BaMnO<sub>3</sub> in R3m by optB88-vdW => magnetization M 0.20 μ_B/atom
VO<sub>2</sub> in Fm-3m by DFT-PBEsol (remark: without LO-TO splitting) => highest Γ-point phonon frequency 572 cm⁻¹ [observed: VO2 (low-temperature phase, P21/c): highest zone-centre phonon = 710 cm⁻¹ (infrared-active, E perpendicular to a_m, infrared spectroscopy)]
MgGeN<sub>2</sub> in R-3m by DFT-PBEsol (remark: doubtful) => enthalpy of formation -0.48 eV atom⁻¹
Pb<sub>2</sub>AlNbO<sub>6</sub> in P4/mmm, +2.4% biaxial strain in the (110) plane by DFT-PBEsol => out-of-plane strain ε<sub>⊥</sub> for the (110) orientation -1.645 %